| crystal | system | functional | result |
|---|---|---|---|
| AlN:Zr with compensating cation vacancies, layered hexagonal with the layers fixed flat, cation-site fractions 6.25% Zr and 2.08% vacant | clamped to the wurtzite phase's (0001) plane at -1% biaxial strain, one quasi-random Al44Zr3N48 cell | r²SCAN+rVV10 | V per cation 18.94 Å³; c/a lattice parameter ratio 1.444; average in-plane stress (positive = tensile, negative = compressive) -35.2 GPa |
| polar o-ZrO2 co-doped on the cation sublattice with Sr (6.25%) and W (6.25%) | stress-free, one quasi-random Zr28Sr2W2O64 cell, uniform polarization reversal through the tetragonal structure | r²SCAN+rVV10 | transition-state volume per cation 34.68 Å³; calculated bandgap energy (at the transition state) 3.1 eV |
| Al0.75Sc0.25N:Si with compensating cation vacancies, layered hexagonal with the layers fixed flat, cation-site fractions 6.25% Si and 2.08% vacant | clamped to the wurtzite phase's (0001) plane at +1% biaxial strain, one quasi-random Al32Sc12Si3N48 cell | r²SCAN+rVV10 | V per cation 20.25 Å³; c/a lattice parameter ratio 1.369; average in-plane stress (positive = tensile, negative = compressive) -19.0 GPa |
| polar o-Hf0.5Zr0.5O2 co-doped on the cation sublattice with Y (6.25%) and Ta (6.25%) | (001) film at -2% biaxial strain, one quasi-random Hf14Zr14Y2Ta2O64 cell, uniform polarization reversal through the tetragonal structure | r²SCAN+rVV10 | transition-state volume per cation 32.80 Å³; calculated bandgap energy (at the transition state) 4.3 eV |